DFT results

Calculations on Co$_3$PtSiS$_2$ [R$\bar{3}$m] (at 10 GPa) with PET-OMat-S (machine-learned potential) yield a volume of 12.6 Å³ per atom. With AM05, we obtain for lutetium pyrosilicate [C2/m] (remark: doubtful: it includes the strain energy of another functional's geometry) a formation energy of -3.26 eV per atom. With SevenNet-0 (machine-learned potential), we obtain for Sn3Si2GeS12 [P1] a shear modulus (Hill average) of 11.05 GPa, a Young's modulus (Hill average) of 28.23 GPa, a Poisson's ratio (Hill average) of 0.278, a longitudinal speed of sound in a polycrystal of 3.394 km/s, a transverse speed of sound in a polycrystal of 1.883 km/s and an elastic Debye temperature of 211.5 K. With HSE06 hybrid DFT, we obtain for VAlBa$_2$O$_6$ [Pmm2] a computed band gap of 1.69 eV. Calculations on CoNiSnSi [P4mm] with DFT (PBE) yield a mean Fermi velocity of 3.553 10⁵ m/s. Calculations on Pt$_2$GeSi [P2$_1$/m] (under +2.25% shear between [010] and [001]) with DFT (PBE) yield a mean distance to the nearest neighbour of 2.455 Å, a shortest distance from Ge to its first shell of neighbours of 2.540 Å and a longest distance from Ge to its first shell of neighbours of 3.044 Å. Calculations on Al2PSb [R3m] (Pm order with 50% unlike pairs) with DFT (PBE) (remark: doubtful: it includes the strain energy of another functional's geometry) yield an energy relative to the R3m order of -0.011 meV/atom. Calculations on HfVB2 [Pmn21] (+2.25% shear strain between [001] and [010]) with DFT-LDA yield a density of states within about 0.2 eV of the Fermi level of 0.414 states/eV per atom. With DFT (PBEsol), we obtain for NbGaSr$_3$O$_7$ [I4mm] (biaxially strained by +2% in the (001) plane) a lattice constant a of 4.002 Å, a lattice constant c of 20.49 Å, a density of 5.438 g/cm³, a mean distance to the nearest neighbour of 2.092 Å, a shortest distance from Ga to its first shell of neighbours of 1.931 Å and a longest distance from Ga to its first shell of neighbours of 2.010 Å. Calculations on YSc2In2N5 [R3m] (+3% biaxial strain in the (0001) plane) with PET-MAD-S 1.6 (machine-learned potential) yield a volume of 13.0 Å³ per atom. With r²SCAN+rVV10, we obtain for Sn$_3$TiS$_7$Se [P3m1] a formation energy of -0.78 eV per atom. With EAM (force field), we obtain for Co$_5$Fe$_3$ [Pmm2] (under uniaxial strain of -1.5% in the [001] direction) a volume of 11.2 Å³ per atom.